We ran PBEsol ΔSCF on r2SCAN+rVV10 geometries on a surface Y atom (bonded to 5 O, and to 2 O of the adsorbate; 1.4 Å below the adsorbate-free surface's top heavy atom) beside reacted acetylacetone (enol) (split into C5H7O2 (on Y) and H (on O)) on fluorinated bixbyite Y2O3(111), with 3.1 bridging F per nm² (coverage 0.52 per nm²) (remark: its lab check passed, but had no case like this; its calibration, in a metal, may not carry over; other products may be lower; less sure for a transition metal in a compound) and found that its Y 3d5/2 core-level binding energy (CLBE, from the surface's pre-adsorption vacuum level, aligned to one measured peak) is 161.29 eV.